Calculated properties

We ran DFT (r2SCAN) on PbLaBi3Si3O13 (space group P63) and found that its energy of formation is -2.39 eV per atom.
When hexagonal Ca$_{6}$Ta$_{7}$N$_{14}$ (space group P6$_{3}$/m) is calculated with DFT (r2SCAN), the energy of formation is -1.30 eV per atom.
When cubic Ga$_{4}$Si$_{3}$P$_{4}$N$_{12}$ (space group P$\bar{4}$3n) is calculated with DFT (r2SCAN), the energy of formation is -0.86 eV per atom.
When hexagonal ScZrPd$_{6}$ (space group P6$_{3}$/mmc) is calculated with DFT (r2SCAN), the energy of formation is -0.86 eV per atom.
When hexagonal CaB$_{2}$O$_{4}$ (space group P6$_{3}$) is calculated with DFT (r2SCAN), the energy of formation is -2.90 eV per atom. Measurements on CaB2O4 (orthorhombic, Pbcn) find a formation enthalpy of -2031 kJ/mol.
We ran r2SCAN+U on cubic Rb$_{14}$Cu$_{12}$O$_{13}$ (space group Pm$\bar{3}$m) and found that its energy of formation is -1.09 eV per atom.
We ran DFT (r2SCAN) on LaScN2 (space group P4/nmm) (no spin) and found that its energy of formation is -1.70 eV per atom.
We ran DFT (r2SCAN) on trigonal ZnBe$_{15}$O$_{16}$ (space group P3m1) and found that its energy of formation is -2.85 eV per atom.